Calculated properties

orthorhombic AsCuGeTe [Pmn21] / r²SCAN+rVV10 / formation energy from the elements -0.1 eV per atom
monoclinic O4STe [Cc] / DFT (r2SCAN) / separation between the self-trapped electron level and the bottom of the conduction band 2.87 eV / stabilization energy due to electron self-trapping 0.91 eV / self-trapping energy EST of an electron polaron on a metal or metalloid atom 0.91 eV